Task: estimate the HSE06 result for YPO4 (space group P6222, hexagonal).
Answer: density 2.506 g/cm³, mean distance to the nearest neighbour 1.625 Å, lattice constant a 5.715 Å, lattice constant c 12.92 Å and mean distance from the Y site to its 4 nearest neighbours 2.110 Å
Experimentally, YPO4 (xenotime, I41/amd) has a density of 4.307 g/cm³ (298 K).

Task: estimate the r2SCAN result for Pd6AuCr (space group P4/mmm, tetragonal) (remark: not the ground state).
Answer: magnetic moment 0.39 μB per atom

Task: estimate the PBEsol result for CoZnNaH6 (space group P312, trigonal).
Answer: static dielectric constant 14.5

Q: What does PBEsol give for Sc4PtNi2In (space group R-3m)?
A: The density of states within about 0.2 eV of the Fermi level is 0.678 states/eV per atom, the shear modulus (Hill average) is 35.20 GPa, the Young's modulus (Hill average) is 95.63 GPa, the elastic constant C11 is 166.5 GPa, the elastic constant C12 is 93.27 GPa and the elastic constant C13 is 79.31 GPa.

Task: estimate the PBEsol result for NiCu6 (space group C2/m) (-1.5% uniaxial strain along [010]).
Answer: computed band gap 0.00 eV

Task: estimate the r2SCAN result for InPd4BiSb2 (space group Cc).
Answer: density 9.876 g/cm³, mean distance to the nearest neighbour 2.713 Å, lattice constant a 8.164 Å, lattice constant b 11.46 Å, lattice constant c 8.215 Å and β of the conventional cell 119.6 °

Task: estimate the HISS result for Ni2La2O7 (space group Fd-3m, cubic).
Answer: computed smallest direct gap 1.751 eV

Task: estimate the SCAN result for GaCa2BaO4F (space group I4/mcm, tetragonal).
Answer: computed band gap 4.78 eV

Task: estimate the MACE-MPA-0 (machine-learned potential) result for a freestanding sheet of TaS2 (-2.4% uniaxial strain in its plane, at right angles to a shortest lattice vector).
Answer: energy relative to the unstrained cell 4.625 meV/atom and uniaxial stress, positive in tension -1.923 N/m

Task: estimate the PBEsol result for PtK2Br6 (space group P4/mnc, tetragonal) (remark: doubtful).
Answer: hole mass (harmonic mean over directions) 1.114 m_e

Task: estimate the r2SCAN+D3(BJ) result for Al4Ga4Te3SeS4 (space group P3m1, trigonal) (-1.5% uniaxial strain along [11-20]).
Answer: electron effective mass 0.49 electron masses

Q: What does HSE06 give for SnCdPb2Te4 (space group R3m, rhombohedral) (-1.5% uniaxial strain along [0001], other dimensions held) (remark: doubtful: the cell may not be fully relaxed)?
A: The computed smallest direct gap is 0.905 eV and the energy relative to the unstrained cell is 1.741 meV/atom.

Task: estimate the SevenNet-l3i5 (machine-learned potential) result for Sc2MgGe2 (space group P4/mbm, tetragonal).
Answer: volume 19.5 Å³ per atom

Task: estimate the LDA result for PtNi2 (space group P-3m1, trigonal).
Answer: magnetic moment 0.51 μB per atom

Task: estimate the PBEsol+SOC result for B1 PuSb (+2.25% biaxial strain in the (001) plane, other dimensions held).
Answer: density of states within about 0.2 eV of the Fermi level 3.542 states/eV per atom, largest spin moment on one atom 4.657 μB and largest orbital moment on one atom, in size 3.037 μB
When unstrained PuSb (Fm-3m) is measured, the ordered moment is 0.63 μB (for Pu).

Q: What does r2SCAN give for Bi2CoO6 (space group P-31m, trigonal)?
A: The density is 8.398 g/cm³, the mean distance to the nearest neighbour is 2.118 Å, the lattice constant a is 5.465 Å, the lattice constant c is 4.380 Å and the mean distance from the Bi site to its 6 nearest neighbours is 2.137 Å.